Task: estimate the HSE result for PtAg2Cu in Cmmm, orthorhombic.
Answer: volume 16 Å³ per atom